Computed values

When the gas-phase reaction Si(CH3)3(NHSi(CH3)3) + Si(OH)(OSiH3)3 → Si(CH3)3(OSi(OSiH3)3) + Si(CH3)3(NH2) (second reactant: a molecular model of a lone silanol; surface modeled: silica) is calculated with ωB97X-D3(BJ), the reaction entropy at 298 K and 1 bar is -11.3 J/(mol K) and the zero-point contribution to the reaction enthalpy is 1.6 kJ/mol. When the gas-phase silylation reaction AlCl₃ + SiH₂Cl₂ → Al(SiHCl₂)Cl₂ + HCl is calculated with ωB97X-D3(BJ), the reaction entropy at 298 K and 1 bar is 7.4 J/(mol K) and the zero-point contribution to the reaction enthalpy is -6.1 kJ/mol. When the gas-phase reaction CoCp2 + Si(NH2)4 → Co(NHSi(NH2)3)Cp + CpH (second reactant: a molecular model of an amino group; surface modeled: silicon nitride) is calculated with ωB97X-D3(BJ) (remark: the new group bends back onto the metal, which a surface may not allow; a ground state's spin is unsure), the reaction entropy at 298 K and 1 bar is 43.4 J/(mol K) and the zero-point contribution to the reaction enthalpy is -2.7 kJ/mol. When H + Hf(CH₃O)₄ → H₂ + Hf(CH₃O)₃(HCHO) (abstraction, gas phase) is calculated with ωB97X-D3(BJ), the reaction entropy at 298 K and 1 bar is 53.4 J/(mol K) and the zero-point contribution to the reaction enthalpy is -12.1 kJ/mol. We ran ωB97X-D3(BJ) on the insertion channel of the gas-phase SiCl₂ + TaF₅ reaction leading to Ta(SiCl₂F)F₄ and found that its reaction entropy at 298 K and 1 bar is -149.3 J/(mol K) and its zero-point contribution to the reaction enthalpy is 6.4 kJ/mol. We ran ωB97X-D3(BJ) on the gas-phase oxidative addition Pt(acac)2 + H2 → PtH2(acac)2 (acac: acetylacetonate) and found that its reaction entropy at 298 K and 1 bar is -99.6 J/(mol K) and its zero-point contribution to the reaction enthalpy is 21.0 kJ/mol. We ran ωB97X-D3(BJ) on the gas-phase reaction MoF6 + cyclo[CH2SiH2CH2SiH2] → Mo(CH2SiH2CH2SiH2F)F5 (second reactant: a molecular model of a carbosilane ring of two Si; surface modeled: a low-k organosilicate) and found that its reaction entropy at 298 K and 1 bar is -139.5 J/(mol K) and its zero-point contribution to the reaction enthalpy is 9.0 kJ/mol. When the gas-phase silylation reaction NbCl₅ + SiHCl₃ → Nb(SiCl₃)Cl₄ + HCl is calculated with ωB97X-D3(BJ), the reaction entropy at 298 K and 1 bar is -16.5 J/(mol K) and the zero-point contribution to the reaction enthalpy is -6.0 kJ/mol. When the gas-phase silylation reaction MoF₆ + SiH₄ → Mo(SiH₃)F₅ + HF is calculated with ωB97X-D3(BJ), the reaction entropy at 298 K and 1 bar is 25.8 J/(mol K) and the zero-point contribution to the reaction enthalpy is 2.7 kJ/mol. When the gas-phase ligand exchange Pt(MeCp)(CH3)3 + AlH3 → PtH(MeCp)(CH3)2 + AlH2(CH3) is calculated with ωB97X-D3(BJ), the reaction entropy at 298 K and 1 bar is 26.7 J/(mol K) and the zero-point contribution to the reaction enthalpy is 3.2 kJ/mol. When H + PtCl₂(CO)₂ → HCl + PtCl(CO)₂ (abstraction, gas phase) is calculated with ωB97X-D3(BJ), the reaction entropy at 298 K and 1 bar is 64.0 J/(mol K) and the zero-point contribution to the reaction enthalpy is 9.2 kJ/mol. We ran ωB97X-D3(BJ) on the gas-phase silylation reaction SnCl₄ + Si₂H₆ → Sn(SiH₃)Cl₃ + SiH₃Cl and found that its reaction entropy at 298 K and 1 bar is 16.3 J/(mol K) and its zero-point contribution to the reaction enthalpy is 2.4 kJ/mol.